Calculations on an ordered alloy with Cd on 1 of 8 Al sites in AlN (P63mc) (wurtzite structure, neutral Al7CdN8 cell of symmetry P3m1, in tension along [0001], other stresses relaxed) with DFT (r2SCAN) yield a d(Al–N) of the most stretched bond at tensile strain ε = 0% of 1.935 angstrom, a d(Al–N) of the most stretched bond at tensile strain ε = 1% of 1.947 angstrom, a d(Al–N) of the most stretched bond at tensile strain ε = 2.5% of 1.967 angstrom, a d(Al–N) of the most stretched bond at tensile strain ε = 5% of 2.012 angstrom, a d(Al–N) of the most stretched bond at tensile strain ε = 7.5% of 2.066 angstrom and a d(Al–N) of the most stretched bond at tensile strain ε = 10% of 2.139 angstrom.
With HSE06 ΔSCF on r²SCAN+rVV10 geometries, we obtain for a P atom (bonded to 3 Cl, and to Si of the surface) of intact adsorbed PCl3 on p(2×2) asymmetric-dimer reconstruction of clean Si(100) (coverage 0.85 per nm²) (remark: not checked against measurements; at best metastable, as a reacted form is lower; less sure, as electrons probably drifted into a level that the hole pulls down) a P 2p3/2 BE shift from P with 3 bonded Cl neighbors in PCl3 vapor of -1.57 eV.
Calculations on the gas-phase reaction HfCpCl3 + Si(OH)(OSiH3)3 → HfCp(OH)Cl2 + SiCl(OSiH3)3 (second reactant: a molecular model of a lone silanol; surface modeled: silica) with r²SCAN-D4//ωB97X-D3(BJ) (remark: not checked against measurements) yield a H(products) − H(reactants) at 298 K of 40.0 kJ mol⁻¹.
Calculations on an O atom (bonded to 2 In and 2 Zn; 3.70 Å from the defect) at an O vacancy (charge +2; the missing O was bonded to 1 Ga and 2 Zn; nearest metals Zn at 2.3 Å, Ga at 2.3 Å, Ga at 3.0 Å, Zn at 3.2 Å and Ga at 3.8 Å) in low-density a-InGaZnO4 model with ρ = 5.53 g·cm⁻³ with HSE06 on r²SCAN geometries (remark: such values missed their lab check; a learned potential made the glass; includes a lasting rearrangement of the glass) yield a ¹⁷O quadrupolar coupling constant C_Q of -2.92 MHz.
With DFT (r2SCAN), we obtain for K incorporated on the Al sublattice (KAl) in zinc-blende AlAs (F-43m) a number of singly occupied orbitals in the +1 charge state of 1, a number of singly occupied orbitals in the 0 charge state of 0.0, a number of singly occupied orbitals in the -1 charge state of 1, a number of singly occupied orbitals in the -2 charge state of 0.0 and a local magnetic moment on the K atom in charge state +1, within its PAW sphere of 0.02 μ_B.
Calculations on O vacancy with added N near the amorphous Al2O3/amorphous InGa3Zn2O8 interface (0.3 Å into the amorphous InGa3Zn2O8 from interface 1) with HISS (remark: one site in one model; includes a wider rearrangement of the stack; a lower structure may be missing; a nearby site is lower; a lower state of another sort isn't counted; not checked against measurements) yield a ΔE of the passivation reaction with N2 molecules as reference, E_F = midgap of a-InGa3Zn2O8 (ΔE < 0 exothermic) of 2.25 eV and a reaction energy for passivating the defect with NH3 and liberating 3/2 H2, Fermi level at the middle of the amorphous InGa3Zn2O8 band gap (exothermic negative) of 3.48 eV.
Calculations on a tetragonal P4mm KNbO3(001) ferroelectric capacitor with Pd(001) electrodes under short-circuit boundary conditions (17 cation planes thick, ending in NbO2, fcc Pd strained to fit the film, abrupt single-domain model) with r²SCAN+rVV10 (remark: the same calculation in HSE06 missed its lab check; sensitive to the k-mesh; carriers spilled into the film in r2SCAN+rVV10, so barriers and fields reflect a pinned band edge, not the interface) yield an electron Schottky barrier height with polarization pointing away from the interface of -0.05 eV, an electron Schottky barrier height with polarization pointing toward the interface of -0.44 eV, a depth of the valence-band maximum below the electrode Fermi level (P away from the interface) of 2.03 eV and a depth of the valence-band maximum below the electrode Fermi level (P toward the interface) of 2.42 eV.
Calculations on an O atom (bonded to 1 In, 1 Ga and 1 Zn; to 2 In, 1 Ga and 1 Zn without the defect; 3.26 Å from the defect) at an O vacancy holding two H (charge 0; as two H on metals; the missing O was bonded to 4 In; nearest metals In at 2.1 Å, In at 2.2 Å, In at 2.6 Å, In at 2.6 Å and In at 3.3 Å) in amorphous In-Ga-Zn oxide (In:Ga:Zn = 4:2:3) with DFT (r2SCAN) (remark: such values missed their lab check; a learned potential made the glass) yield a ¹⁷O quadrupolar coupling constant C_Q of 3.71 MHz and an electric-field-gradient (EFG) asymmetry η of 0.31.
With hybrid DFT (HSE06), we obtain for interstitial O near the interface of amorphous SiO2 on amorphous InGaZnO4 (2.9 Å into the amorphous InGaZnO4 from interface 2, bonded to 2 O + 1 Zn at charge +2, bonded to 1 In + 1 Si + 2 Zn at charge -2) (remark: one site in one model; its depth differs with its charge; this method missed its lab check) an a_iso (17O, atom with the most spin, q = +1) of -54.2 MHz.
With rev-vdW-DF2, we obtain for the reaction Rh(acac)(cod)* → Rh(CH3C(O)CHC(CH2)O)(cod)* + H* on Rh(111) precovered with 10.2 H per nm² (1.57 nm² cell, acac: acetylacetonate, cod: 1,5-cyclooctadiene) (remark: this method missed its lab check on clean surfaces' barriers; any barrier to entering the layer is left out) an E_TS − E(gas-phase reactant) of -1.75 eV.
With PBE0-D4//rev-vdW-DF2, we obtain for solid C7H12Cl3N3Si (SMILES Cl[Si-]1(Cl)(Cl)N2CCC[N+]3=C2N1CCC3) (molecular crystal, space group P21/c, 4 formula units per primitive cell) (remark: the same calculation in rev-vdW-DF2 missed its lab check on differences between like compounds) a static sublimation energy without vibrational contributions of 124.2 kJ mol⁻¹, an enthalpy of sublimation at 298 K, estimated as the static sublimation energy minus 2RT of 119.3 kJ mol⁻¹ and a DFT-D4 dispersion term in the electronic sublimation energy of 101.6 kJ mol⁻¹.
Calculations on the reaction Ta-O + H2 → Ta-H + H-O of one molecule with one Ta-O bond in amorphous Ta2O5 (at one 1.92 Å bond picked for a low transition state, with the attacked Ta bonded to 5 O, and the leaving O to 2 Ta at an angle of 132° to the bond) with r²SCAN+rVV10 (remark: this method missed its lab check on reaction energies; a learned potential made the glass; the search is unsure in glasses with a metal; reducing the cations instead may be far more favourable; the attacked bond doesn't fully break) yield a ΔE_rxn (vs. free molecule + empty glass, negative = favourable) of 0.46 eV.